First-principles data

crystal; space group; functional; result
KNaTiO3; C2/c; r2SCAN+rVV10; "frequency of the lowest-lying optical mode 75 cm⁻¹; highest zone-centre phonon wavenumber with the longitudinal-optical (LO) correction 873 cm⁻¹; total hyperbolic bandwidth 587 cm⁻¹"
niobium(V) oxide; I41/amd; DFT (r2SCAN); calculated EP at the smallest direct gap 0.00 eV
CsPbF3; R3c; DFT (r2SCAN); maximum thickness-shear electromechanical coupling coefficient k² 28.9 %
NaAlSi; P4/nmm; r2SCAN+rVV10; "width of the hyperbolic energy window 0.12 eV; CIE 1976 a,b chroma 10; L* value 71; a* (+ red, − green) 1; CIELAB b* -10; minimum plasma energy over polarizations 0.27 eV"